Calculated properties

formula, symmetry, system, method, result
rhenium(VI) fluoride, No. 148, -, rVV10, electronic density of states near the Fermi level (within about 0.2 eV) 1.029 states/eV per atom; spin polarization around the Fermi energy 99.94 %; highest spin moment of any atom 0.543 μB
Y3PdNiCuSi3, No. 174, "+2.4% biaxial strain parallel to (0001), zero out-of-plane strain", HSE, electronic density of states near the Fermi level (within about 0.2 eV) 0.227 states/eV per atom; energy difference ΔE with respect to the unstrained lattice 14.05 meV atom⁻¹; average in-plane stress (tensile positive) 5.007 GPa